Simulation summary

InAlSi2 in #123 was studied in PET-MAD-S 1.6 (machine-learned potential), where its lowest ω_opt(Γ) (< 0 if imaginary) equals 57.26 cm-1.
Pt3Cd in Pm-3m (-1.6% biaxial strain in the (001) plane) was studied in GAM, where its lowest ω_opt(Γ) (< 0 if imaginary) equals 119.9 cm-1.
CsAlSe3 in Cc was studied in DFT-HSE06, where its lowest ω_opt(Γ) (< 0 if imaginary) equals 22.40 cm-1.
Ba2LaTaO6 in R-3 was studied in r²SCAN+D3(BJ), where its lowest ω_opt(Γ) (< 0 if imaginary) equals 32.15 cm-1, its average electronic part of the relative permittivity equals 4.319, its static refractive index n(0) averaged over directions equals 2.078 and its birefringence Δn (ne − no) equals -0.027.
Ta9Sn2Pb in #12 (-1.2% (100) biaxial strain) was studied in PET-OMAD-S (machine-learned potential), where its lowest ω_opt(Γ) (< 0 if imaginary) equals 38.60 cm-1.
Within DFT-PBEsol, RuNbCN in Amm2 is found to have a lowest ω_opt(Γ) (< 0 if imaginary) of -90.91 cm-1.
Within DFT-r2SCAN, Ag2PbCl4 in #12 (lattice fixed to that of Ag2PbBr4) is found to have a lowest ω_opt(Γ) (< 0 if imaginary) of 20.75 cm-1, an average electronic part of the relative permittivity of 3.517 and a static refractive index n(0) averaged over directions of 1.875.
Within DFT-r2SCAN, Ca2LaNbO6 in R3 (at 8 GPa) is found to have a lowest ω_opt(Γ) (< 0 if imaginary) of 140.4 cm-1, an average electronic part of the relative permittivity of 4.231, a static refractive index n(0) averaged over directions of 2.057 and a birefringence Δn (ne − no) of -0.060.